Calculated properties

At the ωB97X-D3(BJ) level, the homogeneous gas reaction in which NbHF<sub>4</sub> and SiH<sub>4</sub> swap ligands to yield NbH<sub>2</sub>F<sub>3</sub> and SiH<sub>3</sub>F shows a length of the reacting Nb–F bond in the first reactant of 1.86 Å, a Mayer bond order (MBO) of the reactive Nb–F bond in the first reactant of 0.95, a net charge on the Nb atom in reactant 1 by Hirshfeld partitioning of 1.05 e, a reacting Si-H bond distance in reactant 2 of 1.48 Å, a Si–H Mayer bond order in the second reactant (reacting bond) of 0.96 and a q(Si) (Hirshfeld, second reactant) of 0.29 e.